Relaxed structures from a DFT study of a Si dangling bond (backed by one Ge, one O and one Si) near the interface of HfO2/SiO2 on Si0.5Ge0.5(001) strained to Si

They can include metastable forms and reference structures, such as a clean host or a free molecule. Learned potentials proposed many of the starting structures, and made any amorphous part.

A reaction's end (FGe40H4Hf33O130Si82, net moment 1 μB), relaxed in r2SCAN:
290
Lattice="10.8885 0 0 0 10.8885 0 1.0953 -0.3708 38.3968" pbc="T T T"
O 8.392 8.009 0.074
Si 3.979 3.657 0.151
Si 9.489 9.208 0.169
Si 1.991 7.002 0.261
Si 7.511 1.755 0.413
Si 7.272 6.869 0.353
Si 4.071 9.374 0.397
Si 9.198 3.512 0.453
Si 3.002 5.338 1.54
Si 0.244 8.056 1.478
Si 5.666 2.657 1.558
Ge 5.664 8.09 1.586
Si 8.457 10.844 1.568
Ge 0.16 2.572 1.659
Si 8.37 5.305 1.7
Si 3.015 10.858 1.828
Ge 1.58 4.036 2.972
Ge 4.321 6.684 3.018
Si 9.81 6.706 2.958
Ge 1.576 9.397 2.995
Ge 7.053 9.497 2.986
Ge 9.765 1.188 3.115
Si 4.398 1.326 3.071
Ge 6.962 4.001 3.076
Si 8.438 8.077 4.332
Si 8.397 2.637 4.429
Si 2.97 2.669 4.372
Si 0.21 5.364 4.406
Si 2.968 8.072 4.409
Si 5.684 10.806 4.445
Ge 5.661 5.382 4.519
Ge 0.27 10.744 4.508
Ge 1.647 1.32 5.836
Ge 7.066 1.262 5.828
Si 9.756 4.001 5.807
Ge 1.61 6.702 5.794
Ge 7.095 6.785 5.841
Si 4.312 9.441 5.811
Ge 9.712 9.399 5.847
Ge 4.237 4.006 5.86
Si 8.419 -0.071 7.24
Si 0.208 2.648 7.216
Ge 5.669 2.64 7.222
Si 8.427 5.359 7.213
Ge 0.234 8.049 7.24
Si 5.66 8.105 7.228
Si 2.986 10.81 7.217
Si 2.946 5.404 7.255
Si 9.753 1.284 8.615
Ge 1.59 4.02 8.614
Ge 7.04 4.03 8.631
Si 4.316 6.736 8.624
Ge 1.605 9.466 8.627
Ge 7.059 9.457 8.624
Ge 4.303 1.291 8.656
Ge 9.729 6.713 8.672
Si 8.386 2.623 10.001
Si 2.987 2.721 10.025
Si 5.641 5.373 10.024
Si 2.989 8.1 10.006
Si 11.057 10.789 9.999
Ge 5.714 -0.052 10.066
Ge 11.116 5.358 10.087
Si 8.4 8.117 10.062
Ge 1.593 1.289 11.272
Ge 9.66 3.994 11.439
Ge 7.012 6.733 11.418
Ge 1.628 6.783 11.447
Ge 4.335 9.449 11.438
Ge 7.074 1.321 11.523
Si 4.339 4.041 11.473
Si 9.727 9.468 11.47
Si 2.97 0.017 12.684
Ge 11.084 2.566 12.726
Si 3.013 5.444 12.837
Si 8.342 5.398 12.845
Si 11.1 8.121 12.829
Si 8.377 -0.117 12.934
Si 5.664 2.679 12.905
Ge 5.705 8.106 12.925
Ge 1.585 4.011 14.026
Ge 1.651 9.546 14.07
Si 4.286 1.253 14.19
Si 9.731 6.758 14.185
Ge 9.776 1.226 14.28
Ge 6.998 4.064 14.34
Ge 4.237 6.825 14.389
Ge 7.062 9.46 14.488
Si 2.673 2.458 15.387
Si 10.94 5.162 15.366
Si 0.578 0.138 15.537
Si 8.738 2.924 15.513
Si 5.095 10.377 15.545
Si 3.3 8.735 15.563
Si 5.87 5.725 15.663
Si 8.29 7.779 15.773
O 1.603 1.346 15.937
O 9.86 4.047 15.968
O 7.092 6.72 16.096
H 0.812 5.808 16.458
O 3.117 3.272 16.724
H 5.348 -0.041 16.938
O 8.199 2.17 16.854
O 2.538 8.642 17.042
O 11.241 10.226 16.95
O 5.121 5.401 17.068
O 8.983 8.043 17.245
Si 1.329 9.329 17.906
O 6.529 3.578 18.221
Si 7.892 2.715 18.347
Si 2.633 3.338 18.27
O 10.065 5.873 18.309
O 1.112 3.944 18.385
Si 5.338 4.64 18.467
Si 9.833 7.465 18.513
O 11.276 8.192 18.566
O 9.275 3.437 18.836
O 2.712 1.85 18.872
O 3.859 4.165 18.968
Si 10.551 4.464 18.97
O 1.994 10.219 19.08
O 7.445 1.512 19.299
O 5.949 5.587 19.627
Si 2.098 0.747 19.865
O 9.036 7.731 19.931
O 0.6 1.29 20.212
O 6.686 10.085 20.307
O 10.777 4.736 20.537
Si 7.553 0.557 20.582
O 9.154 0.282 20.743
Si 6.409 5.212 21.135
O 2.964 0.605 21.214
Si 10.411 1.059 21.369
O 7.858 4.559 21.391
Si 9.231 8.013 21.523
Hf 6.018 8.827 21.648
O 5.311 4.177 21.77
O 6.406 6.689 21.825
O 10.402 8.981 21.87
O 7.111 1.224 21.975
O 3.282 5.788 21.978
Hf 9.747 4.493 22.139
O 10.05 2.445 22.209
O 4.156 8.267 22.17
O 9.358 6.608 22.386
O 7.894 8.594 22.355
O 2.871 3.175 22.491
Si 3.911 4.396 22.515
O 1.565 7.718 22.469
O 11.054 0.308 22.655
Si 3.034 7.219 22.677
O 5.408 10.315 22.9
Hf 3.171 1.071 23.123
Hf 0.71 9.266 23.429
O 11.313 4.85 23.454
Hf 7.614 6.68 23.639
O 2.599 9.984 23.608
Hf 6.598 0.886 23.862
O 4.93 2.006 23.899
O 1.603 1.849 24.049
O 6.49 5.058 24.125
O 3.858 4.638 24.17
Hf 10.45 1.576 24.272
O 8.425 2.026 24.318
O 8.881 4.908 24.259
O 5.901 7.671 24.324
O 3.372 7.251 24.354
Hf 4.454 9.237 24.444
Hf 1.86 3.866 24.487
Hf 10.452 6.079 25.038
O 11.482 7.874 24.972
O 10.645 10.638 25.045
O 8.753 7.508 25.086
O 6.229 10.193 25.219
Hf 7.522 3.654 25.314
Hf 5.058 5.977 25.284
O 3.729 0.39 25.36
O 11.014 3.117 25.565
O 1.399 5.526 25.774
O 6.601 1.72 25.865
Hf 4.563 2.257 26.031
O 2.733 3.055 26.213
O 5.609 4.067 26.234
Hf 2.172 7.365 26.322
O 3.731 8.822 26.343
O 6.71 6.339 26.616
O 3.78 6.075 26.814
O 8.609 9.828 26.831
O 9.807 6.056 26.907
Hf 6.827 -0.187 27.082
O 1.463 0.823 27.147
Hf 8.314 7.647 27.083
Hf 10.532 10.467 27.099
O 8.015 3.823 27.203
O 1.3 9.172 27.177
Hf 3.029 10.528 27.208
O 9.933 1.502 27.343
Hf 0.954 2.766 27.468
O 4.704 0.945 27.658
O 6.507 8.87 27.872
Hf 6.525 4.981 28.184
O 9.995 8.014 28.313
O 1.958 6.956 28.38
O 7.281 1.197 28.506
O 10.409 3.976 28.489
O 2.255 3.851 28.627
Hf 8.893 2.565 28.678
O 4.917 3.732 28.742
Hf 3.397 5.526 28.798
O 8.039 6.243 28.829
Hf 9.973 5.921 29.046
O 5.239 6.446 29.153
O 2.784 9.785 29.176
O 10.632 10.392 29.181
Hf 0.851 8.574 29.288
Hf 5.611 1.955 29.503
O 0.941 1.926 29.63
O 7.307 3.54 29.696
Hf 5.772 8.383 29.698
O 5.425 10.545 29.962
O 3.745 1.577 30.196
O 11.078 7.009 30.421
Hf 2.363 3.028 30.504
O 9.301 1.968 30.574
O 2.931 5.168 30.69
O 7.388 8.238 30.672
Hf 3.626 10.432 30.823
Hf 10.909 0.559 30.878
O 9.528 4.779 30.965
O 4.409 8.539 31.201
O 0.924 9.43 31.198
O 5.842 2.611 31.53
Hf 7.923 3.324 31.694
O 1.956 0.934 31.882
O 1.027 3.768 31.914
Si 10.555 4.604 32.188
Si 7.708 8.463 32.239
O 3.475 3.439 32.404
O 7.08 5.016 32.385
O 9.169 7.909 32.522
Hf 11.16 7.951 32.459
O 9.884 0.149 32.558
O 2.383 7.286 32.57
O 7.459 10.016 32.58
Si 4.832 2.68 32.812
Hf 2.492 5.257 32.753
O 7.794 1.757 32.892
O 11.221 5.882 32.908
O 3.199 9.913 33.008
O 6.493 7.667 33.064
Si 8.407 0.304 33.193
O 4.277 1.18 33.157
O 9.658 3.697 33.243
O 4.713 6.02 33.236
Si 2.753 0.559 33.276
Hf 4.047 8.026 33.27
Si 6.36 6.015 33.396
O 5.476 3.388 34.136
O 11.184 8.763 34.272
O 1.911 0.913 34.572
O 2.46 5.265 34.716
O 8.285 0.113 34.814
O 7.131 5.929 34.835
Si 9.923 3.538 34.898
O 11.49 3.094 35.087
O 3.402 7.69 35.129
O 3.496 2.643 35.534
O 8.796 2.565 35.485
O 9.597 4.998 35.473
Si 1.911 2.206 35.57
O 9.232 7.535 35.593
Si 5.128 2.83 35.651
Si 2.447 6.509 35.746
Si 10.75 8.165 35.7
Si 7.828 1.289 35.822
O 6.215 1.603 35.763
Si 8.456 6.121 35.767
O 11.812 6.989 36.035
O 5.423 3.736 36.98
O 10.841 9.208 36.978
O 1.626 1.793 37.081
O 2.9 5.936 37.2
O 8.188 0.841 37.321
O 7.909 5.939 37.286
H 10.665 3.608 37.496
F 5.763 9.661 37.465
H 2.716 -0.168 37.958
Si 2.565 1.258 38.337
O 4.002 2.056 38.312
O 4.053 7.918 38.326

A reaction's end (FGe40H4Hf33O130Si82, net moment 1 μB), relaxed in r2SCAN:
290
Lattice="10.8885 0 0 0 10.8885 0 1.0953 -0.3708 38.3968" pbc="T T T"
O 2.825 2.732 0.018
O 8.296 8.115 0.06
Si 9.45 9.257 0.149
Si 4.019 3.837 0.169
Si 4.022 9.43 0.234
Si 1.57 1.726 0.284
Si 1.943 7.032 0.26
Si 7.194 6.96 0.355
Si 7.48 1.804 0.467
Si 9.104 3.613 0.465
Si 2.804 0.08 1.508
Si 0.184 8.094 1.458
Ge 5.585 8.214 1.545
Si 8.47 0.029 1.589
Si 5.627 2.736 1.562
Si 3.013 5.47 1.586
Ge 0.058 2.787 1.697
Si 8.285 5.405 1.698
Si 4.233 1.364 2.923
Ge 1.519 9.503 2.904
Ge 1.539 4.184 2.995
Ge 4.298 6.821 3.045
Si 9.741 6.78 2.956
Ge 7.001 9.592 2.957
Ge 9.738 1.307 3.13
Ge 6.908 4.08 3.083
Si 2.9 2.731 4.321
Si 8.366 8.16 4.313
Si 5.567 0.013 4.358
Si 8.34 2.724 4.434
Si 0.155 5.48 4.423
Si 2.907 8.212 4.369
Ge 5.615 5.471 4.518
Ge 0.239 10.828 4.475
Ge 6.961 1.348 5.776
Ge 1.599 1.399 5.823
Ge 4.17 4.076 5.819
Si 9.706 4.088 5.805
Ge 1.554 6.837 5.775
Ge 7.049 6.866 5.842
Si 4.257 9.541 5.789
Ge 9.655 9.492 5.811
Si 2.94 0.011 7.209
Si 8.336 0.017 7.19
Ge 5.602 2.727 7.203
Si 11.043 2.725 7.202
Si 8.382 5.443 7.212
Si 2.885 5.493 7.211
Si 5.601 8.19 7.206
Ge 11.059 8.155 7.23
Si 9.682 1.358 8.582
Ge 1.54 4.106 8.588
Ge 6.985 4.107 8.616
Si 4.26 6.81 8.597
Ge 7.006 9.536 8.601
Ge 1.554 9.555 8.618
Ge 4.254 1.373 8.65
Ge 9.685 6.798 8.664
Si 10.992 -0.018 9.979
Si 8.332 2.696 9.985
Si 2.934 2.806 10.007
Si 5.585 5.451 10.007
Si 2.935 8.171 9.989
Si 8.346 8.196 10.047
Ge 5.666 0.021 10.053
Ge 11.07 5.434 10.074
Ge 1.536 1.369 11.25
Ge 9.613 4.065 11.424
Ge 6.961 6.806 11.404
Ge 1.582 6.853 11.439
Ge 4.288 9.513 11.425
Ge 7.027 1.389 11.513
Si 4.289 4.116 11.46
Si 9.675 9.542 11.457
Si 2.914 0.086 12.658
Ge 11.037 2.639 12.72
Si 2.966 5.512 12.833
Si 8.293 5.466 12.831
Si 11.048 8.19 12.816
Si 8.329 -0.05 12.928
Si 5.614 2.747 12.89
Ge 5.659 8.17 12.924
Ge 1.543 4.075 14.028
Ge 1.607 9.61 14.053
Si 4.235 1.313 14.167
Si 9.686 6.821 14.174
Ge 9.737 1.287 14.271
Ge 6.957 4.122 14.327
Ge 4.198 6.876 14.392
Ge 7.023 9.523 14.489
Si 2.633 2.512 15.383
Si 10.892 5.224 15.361
Si 0.538 0.193 15.532
Si 8.696 2.981 15.505
Si 3.257 8.789 15.543
Si 5.045 10.439 15.529
Si 5.835 5.771 15.667
Si 8.253 7.832 15.778
O 1.56 1.403 15.935
O 9.809 4.111 15.963
O 7.047 6.78 16.089
H 0.756 5.874 16.456
O 3.097 3.305 16.726
O 8.163 2.216 16.844
H 5.283 0.033 16.921
O 11.204 10.275 16.945
O 2.491 8.681 17.019
O 5.124 5.42 17.087
O 8.947 8.06 17.259
Si 1.292 9.369 17.893
Si 2.616 3.364 18.272
O 6.497 3.568 18.264
O 10.054 5.898 18.333
Si 7.877 2.725 18.352
O 1.092 3.966 18.384
Si 5.324 4.654 18.485
Si 9.807 7.488 18.523
O 11.241 8.236 18.563
O 9.257 3.457 18.832
O 2.703 1.878 18.879
O 3.837 4.196 18.975
Si 10.534 4.48 18.978
O 1.978 10.247 19.065
O 7.472 1.498 19.296
O 5.942 5.589 19.654
Si 2.097 0.764 19.865
O 9.019 7.738 19.951
O 0.602 1.304 20.229
O 6.705 10.071 20.311
O 10.767 4.724 20.549
Si 7.568 0.547 20.584
O 9.166 0.266 20.761
O 2.969 0.599 21.209
Si 6.416 5.191 21.155
Si 10.422 1.043 21.387
O 7.865 4.535 21.404
Si 9.228 7.993 21.546
Hf 6.036 8.804 21.644
O 5.323 4.151 21.79
O 6.419 6.663 21.859
O 10.406 8.951 21.895
O 7.117 1.214 21.976
O 3.296 5.758 21.999
O 10.059 2.423 22.238
Hf 9.753 4.473 22.16
O 4.186 8.235 22.219
O 9.353 6.585 22.403
O 7.896 8.579 22.385
O 2.878 3.149 22.511
Si 3.924 4.365 22.538
O 1.588 7.696 22.474
O 11.074 0.283 22.663
Si 3.051 7.185 22.701
O 5.43 10.283 22.901
Hf 3.176 1.038 23.126
Hf 0.723 9.231 23.443
O 11.323 4.821 23.479
O 2.612 9.957 23.615
Hf 7.621 6.645 23.672
Hf 6.611 0.86 23.863
O 4.935 1.967 23.907
O 1.616 1.815 24.07
O 3.874 4.602 24.195
O 6.508 5.015 24.163
Hf 10.462 1.547 24.287
O 8.437 1.995 24.339
O 8.893 4.871 24.284
O 3.382 7.207 24.375
O 5.918 7.621 24.382
Hf 4.474 9.198 24.449
Hf 1.873 3.832 24.509
O 11.491 7.824 24.98
O 10.649 10.6 25.049
Hf 10.46 6.03 25.078
O 8.763 7.454 25.133
O 6.258 10.157 25.213
Hf 5.077 5.929 25.326
O 3.753 0.342 25.373
Hf 7.534 3.615 25.355
O 11.025 3.08 25.591
O 1.412 5.482 25.803
O 6.611 1.681 25.876
Hf 4.572 2.211 26.041
O 2.745 3.012 26.234
O 5.617 4.015 26.272
Hf 2.195 7.321 26.33
O 3.746 8.781 26.345
O 6.732 6.277 26.68
O 3.801 6.032 26.843
O 8.628 9.757 26.868
O 9.809 5.99 26.952
Hf 6.85 -0.239 27.081
Hf 8.331 7.584 27.13
Hf 10.552 10.423 27.098
O 1.481 0.777 27.164
O 1.31 9.123 27.178
Hf 3.053 10.48 27.222
O 9.939 1.453 27.348
O 8.017 3.768 27.253
Hf 0.973 2.72 27.495
O 4.709 0.908 27.675
O 6.475 8.846 27.891
Hf 6.541 4.934 28.257
O 1.988 6.911 28.381
O 10.008 7.934 28.357
O 7.283 1.134 28.524
O 10.411 3.914 28.542
O 2.264 3.814 28.65
Hf 8.896 2.497 28.693
O 4.932 3.7 28.821
Hf 3.425 5.485 28.834
O 8.057 6.182 28.92
Hf 9.997 5.857 29.101
O 5.265 6.433 29.211
O 2.844 9.691 29.168
O 10.656 10.332 29.174
Hf 0.882 8.505 29.279
Hf 5.603 1.862 29.541
O 0.949 1.874 29.639
Hf 5.799 8.393 29.748
O 7.331 3.462 29.751
O 5.414 10.523 30.007
O 3.722 1.509 30.222
O 11.154 6.933 30.43
Hf 2.372 2.993 30.534
O 9.313 1.86 30.594
O 7.525 8.456 30.592
O 2.926 5.138 30.707
Hf 10.924 0.495 30.86
Hf 3.581 10.362 30.864
O 9.554 4.673 31.089
O 1.014 9.394 31.157
O 4.488 8.541 31.297
O 5.888 2.417 31.578
Hf 7.969 3.194 31.72
O 1.892 0.933 31.919
O 1.088 3.718 31.98
Si 7.866 8.302 32.147
Si 10.612 4.529 32.3
O 3.562 3.416 32.367
O 9.332 7.847 32.41
O 9.88 -0.038 32.544
O 7.048 4.782 32.454
Hf 11.341 7.906 32.469
O 2.45 7.241 32.601
Si 4.837 2.561 32.828
Hf 2.573 5.236 32.792
O 6.699 7.42 32.838
O 7.489 9.812 32.855
O 7.851 1.627 32.951
O 11.275 5.84 32.956
O 3.02 9.828 32.976
O 4.206 1.087 33.161
Si 8.511 0.228 33.312
Si 2.677 0.479 33.3
O 4.767 6.02 33.331
O 9.796 3.582 33.389
Si 6.409 5.892 33.399
Hf 4.129 8.066 33.423
H 6.614 9.715 33.458
F 5.484 9.442 34.117
O 5.44 3.255 34.176
O 11.209 8.724 34.274
O 1.878 0.798 34.63
O 2.449 5.173 34.756
O 7.192 5.856 34.828
O 8.355 0.068 34.921
Si 9.996 3.451 35.056
O 3.356 7.613 35.193
O 11.511 2.896 35.425
O 8.787 2.529 35.577
O 9.648 4.933 35.578
O 9.242 7.488 35.56
O 3.494 2.501 35.664
Si 5.121 2.754 35.709
Si 10.754 8.127 35.695
O 6.221 1.534 35.841
Si 1.951 1.951 35.776
Si 8.491 6.069 35.79
Si 2.408 6.42 35.782
Si 7.835 1.251 35.91
O 11.778 6.928 36.055
O 10.831 9.198 36.95
O 5.456 3.755 36.957
O 1.86 1.243 37.231
O 2.835 5.863 37.252
O 7.89 5.963 37.295
O 8.171 0.793 37.405
H 10.661 3.653 37.522
O 3.99 7.929 38.24

A reaction's end (FGe40H4Hf33O130Si82, net moment 1 μB), relaxed in r2SCAN:
290
Lattice="10.8885 0 0 0 10.8885 0 1.0953 -0.3708 38.3968" pbc="T T T"
O 2.884 2.702 0.002
O 8.646 8.119 0.063
H 10.859 9.503 0.107
Si 4.049 3.839 0.173
Si 1.614 1.719 0.275
Si 1.963 7.032 0.292
Si 7.424 7.059 0.328
Si 4.052 9.404 0.288
Si 7.482 1.833 0.446
Si 9.152 3.615 0.453
Si 2.847 0.076 1.526
Ge 5.719 8.229 1.5
Si 8.455 0.059 1.577
Si 5.659 2.756 1.572
Si 3.05 5.459 1.586
Ge 0.11 2.788 1.689
Si 8.369 5.422 1.694
Si 0.36 7.929 1.756
Si 4.283 1.362 2.938
Ge 1.586 4.175 3.013
Ge 4.393 6.831 2.995
Ge 1.625 9.507 2.991
Ge 7.054 9.597 2.979
Ge 9.794 1.293 3.105
Ge 6.973 4.094 3.074
Si 9.784 6.706 3.075
Si 2.948 2.721 4.338
Si 8.413 8.158 4.348
Si 5.62 0.009 4.378
Si 8.405 2.718 4.425
Si 3.028 8.2 4.399
Si 0.219 5.423 4.5
Ge 5.671 5.477 4.51
Ge 0.287 10.834 4.494
Ge 7.023 1.35 5.779
Ge 1.647 1.396 5.848
Ge 4.228 4.078 5.818
Ge 1.635 6.827 5.784
Si 4.337 9.533 5.833
Ge 9.714 9.489 5.829
Si 9.758 4.043 5.854
Ge 7.093 6.859 5.864
Si 2.99 0 7.226
Si 8.39 0.013 7.203
Si 0.208 2.697 7.248
Ge 5.657 2.727 7.205
Si 8.429 5.428 7.228
Si 2.947 5.483 7.231
Ge 0.237 8.145 7.236
Si 5.666 8.18 7.247
Si 9.732 1.337 8.616
Ge 1.595 4.098 8.607
Ge 7.032 4.098 8.634
Si 4.312 6.799 8.623
Ge 1.605 9.545 8.636
Ge 7.07 9.532 8.625
Ge 4.308 1.372 8.655
Ge 9.741 6.79 8.668
Si 11.041 -0.038 10.006
Si 8.377 2.685 10.003
Si 2.986 2.796 10.023
Si 5.635 5.439 10.03
Si 2.982 8.161 10.007
Ge 5.715 0.017 10.062
Ge 11.118 5.426 10.086
Si 8.407 8.186 10.063
Ge 1.585 1.36 11.265
Ge 9.658 4.058 11.434
Ge 7.013 6.799 11.416
Ge 4.335 9.51 11.434
Ge 7.069 1.381 11.53
Si 4.335 4.104 11.48
Ge 1.625 6.844 11.455
Si 9.725 9.525 11.484
Si 2.961 0.077 12.674
Ge 11.079 2.629 12.729
Si 3.007 5.5 12.847
Si 8.338 5.457 12.845
Si 11.094 8.174 12.839
Si 8.37 -0.062 12.942
Si 5.657 2.735 12.909
Ge 5.703 8.165 12.93
Ge 1.58 4.065 14.039
Ge 1.652 9.6 14.066
Si 4.277 1.304 14.188
Si 9.726 6.808 14.195
Ge 9.775 1.279 14.28
Ge 6.998 4.116 14.34
Ge 4.237 6.874 14.395
Ge 7.059 9.514 14.5
Si 2.664 2.5 15.394
Si 10.931 5.209 15.38
Si 0.573 0.18 15.538
Si 8.732 2.97 15.518
Si 5.085 10.429 15.549
Si 3.295 8.781 15.56
Si 5.866 5.765 15.671
Si 8.283 7.824 15.786
O 1.595 1.388 15.945
O 9.85 4.093 15.981
O 7.079 6.769 16.104
H 0.799 5.856 16.474
O 3.112 3.3 16.738
H 5.33 0.02 16.94
O 8.187 2.203 16.851
O 11.231 10.258 16.946
O 2.522 8.668 17.033
O 5.131 5.418 17.08
O 8.972 8.067 17.263
Si 1.316 9.354 17.9
O 6.505 3.566 18.245
Si 2.623 3.36 18.281
O 10.062 5.893 18.328
Si 7.881 2.722 18.353
O 1.099 3.96 18.393
Si 5.33 4.65 18.477
Si 9.825 7.484 18.526
O 11.264 8.222 18.57
O 9.259 3.455 18.84
O 2.707 1.875 18.891
O 3.845 4.194 18.978
Si 10.538 4.477 18.98
O 1.992 10.24 19.072
O 7.46 1.503 19.301
O 5.949 5.584 19.644
Si 2.097 0.759 19.871
O 9.028 7.734 19.948
O 0.597 1.292 20.226
O 6.691 10.072 20.308
Si 7.556 0.546 20.585
O 10.765 4.729 20.551
O 9.155 0.265 20.756
O 2.964 0.596 21.218
Si 6.402 5.191 21.15
Si 10.411 1.042 21.382
O 7.849 4.536 21.406
Si 9.218 7.994 21.543
Hf 6.018 8.806 21.641
O 5.303 4.154 21.779
O 6.399 6.665 21.849
O 10.388 8.959 21.898
O 7.105 1.209 21.978
O 3.275 5.76 21.991
O 10.045 2.423 22.228
Hf 9.739 4.471 22.154
O 4.164 8.237 22.206
O 9.342 6.585 22.401
O 7.88 8.575 22.373
O 2.861 3.15 22.505
Si 3.904 4.368 22.529
O 1.567 7.7 22.471
O 11.06 0.287 22.664
Si 3.03 7.189 22.692
O 5.414 10.283 22.901
Hf 3.162 1.045 23.132
Hf 0.707 9.238 23.443
O 11.306 4.823 23.473
O 2.597 9.958 23.614
Hf 7.6 6.645 23.66
Hf 6.593 0.86 23.865
O 4.921 1.973 23.909
O 1.597 1.821 24.068
O 6.484 5.019 24.149
O 3.852 4.605 24.186
Hf 10.444 1.547 24.285
O 8.419 1.994 24.334
O 8.873 4.874 24.273
O 3.362 7.212 24.368
O 5.896 7.627 24.365
Hf 4.454 9.199 24.445
Hf 1.855 3.836 24.506
O 11.475 7.832 24.976
Hf 10.441 6.041 25.059
O 8.742 7.466 25.112
O 10.638 10.606 25.052
O 6.223 10.161 25.218
Hf 7.516 3.618 25.34
Hf 5.052 5.935 25.313
O 3.722 0.357 25.369
O 11.006 3.084 25.586
O 1.389 5.489 25.794
O 6.592 1.683 25.876
Hf 4.553 2.217 26.047
O 2.725 3.019 26.232
O 5.599 4.023 26.259
Hf 2.172 7.325 26.325
O 3.727 8.786 26.345
O 6.704 6.284 26.649
O 3.771 6.029 26.835
O 8.599 9.785 26.839
O 9.791 5.996 26.928
Hf 6.817 -0.231 27.085
Hf 8.296 7.603 27.105
Hf 10.518 10.429 27.106
O 1.454 0.784 27.168
O 8 3.77 27.234
O 1.286 9.131 27.173
Hf 3.023 10.489 27.211
O 9.921 1.461 27.351
Hf 0.943 2.723 27.487
O 4.691 0.902 27.672
O 6.495 8.827 27.878
Hf 6.509 4.925 28.218
O 9.977 7.963 28.319
O 1.96 6.92 28.381
O 7.262 1.14 28.523
O 10.391 3.917 28.523
Hf 8.873 2.499 28.7
O 2.238 3.806 28.65
O 4.902 3.678 28.781
Hf 3.379 5.481 28.827
O 8.025 6.185 28.869
Hf 9.955 5.857 29.054
O 5.224 6.396 29.173
O 2.789 9.722 29.163
O 10.622 10.346 29.187
Hf 0.848 8.526 29.266
Hf 5.591 1.886 29.536
O 0.932 1.878 29.671
O 7.296 3.478 29.728
Hf 5.744 8.344 29.705
O 5.397 10.501 29.987
O 3.721 1.518 30.227
O 11.083 6.942 30.395
Hf 2.357 2.987 30.534
O 9.282 1.889 30.589
O 2.896 5.128 30.718
O 7.348 8.208 30.689
Hf 3.584 10.368 30.837
Hf 10.901 0.499 30.901
O 9.535 4.666 31.053
O 4.395 8.482 31.215
O 0.96 9.372 31.169
O 5.84 2.524 31.565
Hf 7.924 3.25 31.717
O 1.942 0.869 31.933
O 1.058 3.686 31.988
Si 10.575 4.5 32.269
Si 7.707 8.389 32.254
O 3.499 3.401 32.419
O 7.064 4.924 32.418
Hf 11.169 7.856 32.387
O 9.176 7.825 32.452
O 9.872 0.1 32.58
O 2.399 7.221 32.577
O 7.467 9.933 32.646
Si 4.831 2.615 32.849
Hf 2.508 5.199 32.817
O 7.795 1.7 32.931
O 11.227 5.821 32.914
O 3.215 9.851 33.013
O 6.511 7.571 33.093
Si 8.402 0.245 33.238
O 4.261 1.133 33.219
Si 2.751 0.485 33.316
O 4.708 5.948 33.313
Hf 4.052 7.968 33.289
O 9.762 3.58 33.372
Si 6.363 5.925 33.443
O 11.169 8.783 34.126
O 5.442 3.33 34.183
O 1.939 0.778 34.644
O 2.316 5.329 34.773
O 8.261 0.081 34.862
O 7.159 5.793 34.866
Si 9.992 3.431 35.033
O 3.388 7.692 35.147
O 11.515 2.874 35.39
O 9.216 7.462 35.379
Si 10.638 8.263 35.542
O 8.787 2.523 35.571
O 9.673 4.921 35.56
O 3.486 2.573 35.66
Si 5.121 2.808 35.712
Si 8.511 6.058 35.745
O 6.202 1.581 35.846
Si 1.967 1.956 35.768
Si 2.351 6.592 35.786
Si 7.813 1.249 35.883
O 11.776 7.242 36.093
O 10.395 9.457 36.636
O 5.46 3.805 36.966
O 1.892 1.245 37.226
O 2.747 5.985 37.247
O 8.032 6.065 37.295
F 5.721 9.618 37.31
O 8.165 0.812 37.39
H 10.717 3.659 37.513
O 4.034 7.918 38.292
Si 10.484 9.199 38.253
